Calculated properties

Co2AuZn3 (Cmmm) by r2SCAN => Au quadrupolar coupling constant CQ (absolute value) 255 MHz, highest ν_NQR(Au) 128 MHz
Ba2IrGa7 (P-4m2) by r2SCAN => Ir quadrupolar coupling constant CQ (absolute value) 290 MHz, highest ν_NQR(Ir) 145 MHz